Calculated properties

gas-phase reaction GeH3(NHMe) → GeH3 + NHMe / ωB97M(2)//PBE0-D3(BJ) (remark: not checked against measurements) / bond dissociation enthalpy at 298 K 326.9 kJ/mol
gas-phase reaction SiHBr3 → SiHBr2 + Br / ωB97M(2)//PBE0-D3(BJ) / bond dissociation enthalpy at 298 K 381.1 kJ/mol
gas-phase reaction InMe → In + Me / ωB97M-V//PBE0-D3(BJ) in PySCF (remark: not checked against measurements; spin-orbit coupling is treated only roughly) / bond dissociation enthalpy at 298 K 217.2 kJ/mol
the gas-phase reaction SiCl(NMe2)3 → Si(NMe2)3 + Cl / r2SCAN-D4//PBE0-D3(BJ) / bond dissociation enthalpy at 298 K 481.4 kJ/mol